Calculated properties

At the HISS level, B on Be's site in wurtzite BeO (P63mc) (net spin 0 μB at charge +1 and 1 μB at charge 0) (remark: one charge is never the lowest (negative U); one vibration describes it poorly; from an extrapolated curve; such values missed their lab check) shows an electron–phonon coupling strength (Huang–Rhys factor) in charge state 0, from the geometry of charge state +1 of 50.

According to DD-r2SCAN, a Rh<sub>i</sub> center in zinc-blende GaAs (total spin moment of 1 μB in the 0 charge state and 0 μB in the -1 charge state) (remark: one vibration describes it poorly; such values missed their lab check) has an electron–phonon coupling strength (Huang–Rhys factor) in charge state 0, from the geometry of charge state -1 of 37, an effective harmonic phonon energy of the q = 0 potential energy curve in the 0/-1 configuration coordinate diagram of 8 meV, an electron–phonon coupling strength (Huang–Rhys factor) in charge state -1, from the geometry of charge state 0 of 51 and an effective harmonic phonon energy of the q = -1 potential energy curve in the 0/-1 configuration coordinate diagram of 9 meV.

At the r2SCAN level, the Mg<sub>Hf</sub>–H<sub>i</sub> center in HfZrO<sub>4</sub> (Pc, No. 7) (total spin moment of 1 μB in the -2 charge state and 0 μB in the -3 charge state) (remark: one charge is never the lowest (negative U); the pair isn't bound at some charges; one vibration describes it poorly; such values missed their lab check) shows an electron–phonon coupling strength (Huang–Rhys factor) in charge state -2, from the geometry of charge state -3 of 26, an effective harmonic phonon energy of the q = -2 potential energy curve in the -2/-3 configuration coordinate diagram of 78 meV and an effective harmonic phonon energy of the q = -3 potential energy curve in the -2/-3 configuration coordinate diagram of 42 meV.

According to DD-r2SCAN, the P<sub>C</sub>–H<sub>i</sub> center in 4H-SiC (at a hexagonal (h) C lattice site, total spin moment 0 μB in the +2 charge state and 1 μB in the +1 charge state, a metastable rather than ground state in the +2 charge state) (remark: one charge is never the lowest (negative U); the pair isn't bound at some charges; one vibration describes it poorly; from an extrapolated curve; such values missed their lab check) has an electron–phonon coupling strength (Huang–Rhys factor) in charge state +1, from the geometry of charge state +2 of 24.

At the HSE06 level, the Nb<sub>Hf</sub>–H<sub>i</sub> center in m-HfO<sub>2</sub> (spin-polarized, total moment 1 μB at charge state +1 and 0 μB at charge state 0, not the lowest-energy structure but a metastable one at charge state +1) (remark: a lower electronic state was found; one vibration describes it poorly; such values missed their lab check) shows an electron–phonon coupling strength (Huang–Rhys factor) in charge state +1, from the geometry of charge state 0 of 32, an effective harmonic phonon energy of the q = +1 potential energy curve in the +1/0 configuration coordinate diagram of 89 meV, an electron–phonon coupling strength (Huang–Rhys factor) in charge state 0, from the geometry of charge state +1 of 30 and an effective harmonic phonon energy of the q = 0 potential energy curve in the +1/0 configuration coordinate diagram of 78 meV.

According to r2SCAN, the Ca<sub>Al</sub>–H<sub>i</sub> center in wurtzite AlN (spin-polarized, total moment 0 μB at charge state 0 and 1 μB at charge state -1, not the lowest-energy structure but a metastable one at charge state -1) (remark: one charge is never the lowest (negative U); one vibration describes it poorly; from an extrapolated curve; such values missed their lab check) has an electron–phonon coupling strength (Huang–Rhys factor) in charge state -1, from the geometry of charge state 0 of 25.

According to DD-r2SCAN, a V<sub>Te</sub> center in cubic ZnTe (total spin moment of 1 μB in the +1 charge state and 0 μB in the 0 charge state) (remark: one charge is never the lowest (negative U); one vibration describes it poorly; from an extrapolated curve; such values missed their lab check) has an electron–phonon coupling strength (Huang–Rhys factor) in charge state +1, from the geometry of charge state 0 of 100.

According to r2SCAN, an As<sub>O</sub> center in c-In<sub>2</sub>O<sub>3</sub> (spin-polarized, total moment 0 μB at charge state +5 and 1 μB at charge state +4, not the lowest-energy structure but a metastable one at charge state +5) (remark: it has rearranged away from the named sites; one charge is never the lowest (negative U); an unsure charge correction; one vibration describes it poorly; from an extrapolated curve; such values missed their lab check) has an electron–phonon coupling strength (Huang–Rhys factor) in charge state +4, from the geometry of charge state +5 of 54.